DFT results

[LAK] monoclinic zirconia [P21/c, monoclinic]: G (polycrystalline average) = 87.5 GPa, isotropic Young's modulus = 229 GPa, isotropic Poisson's ratio = 0.309, C11 = 340 GPa, C12 = 156 GPa, C13 = 114 GPa [measured: shear modulus 97 GPa (monoclinic, polycrystal, extrapolated to zero porosity), Young's modulus 241 GPa (monoclinic), Poisson's ratio 0.3 (monoclinic, ceramic)]
[RPBE] L21 Pd2ZrAl: formation enthalpy = -0.79 eV atom⁻¹